Crystal; Space group; System; Method; Result
thallium indium gallium telluride (TlIn2GaTe4); I222, orthorhombic; -; HSE06 hybrid DFT; "theoretical least direct gap 0.55 eV; theoretical band gap with spin-orbit coupling 0.42 eV"
Zr8N7; C2/m; -; r2SCAN+rVV10; bulk modulus 241 GPa
Bi4As2Se3; P-3m1, trigonal; scheme: MBD-FI, parts: layers; HSE06+TS (on r2SCAN+D4's structures); exfoliation energy in HSE06+TS 16.7 meV/Å²
Li-Ti-Ir-Al compound LiTiIrAl; F-43m, cubic; (110) face; r2SCAN meta-GGA; work function 4.15 eV
Sc2SiP; Cmcm, orthorhombic; (101) face; r2SCAN+rVV10; work function 4.08 eV
normal spinel MgAl2O4; -; -; PBEsol's harmonic phonons; "zero-point shift of the gap at a fixed lattice -640 meV; shift of the gap at 300 K at a fixed lattice -713 meV"
Hg3BeS4; I-42m; -; r2SCAN meta-GGA; energy of formation -0.44 eV/atom
Ti-Nb-Mo compound TiNb4Mo3; Pmmm, orthorhombic; -; r2SCAN meta-GGA; "shear modulus 57 GPa; Young's modulus 157 GPa"
K2Si4O9; P-1, triclinic; -; r2SCAN meta-GGA; theoretical least direct gap 5.27 eV
lanthanum magnesium aluminum oxide (La24MgAl7O48); Cm, monoclinic; -; HSE06 hybrid DFT; "density 5.76 g/cm³; energy above competing phases 37 meV/atom"
strontium magnesium arsenide (SrMg2As2); P-3m1, trigonal; -; the study of doping limits (r2SCAN+rVV10, against HSE06's band edges); "n-type doping limit below the conduction-band bottom -0.40 eV; p-type doping limit above the valence-band top -0.24 eV"
alpha-MnMoO4; -; (001) face; r2SCAN+U; surface energy 0.41 J/m2
alpha-Al2O3; R-3c; Mg on Al's site; the study of a defect (r2SCAN, along one configuration coordinate); "width of the defect's emission band at half its height, at 300 K 0.81 eV; defect's Huang-Rhys factor 18.4"
rocksalt YAs; Fm-3m, cubic; -; r2SCAN+rVV10; bulk modulus 84 GPa
magnesium gallium oxide (MgGa5O8); F-43m, cubic; -; r2SCAN meta-GGA; energy of formation -2.08 eV/atom
SrPdIn; Pnma; (100) surface; r2SCAN+rVV10; surface energy 1.04 J/m2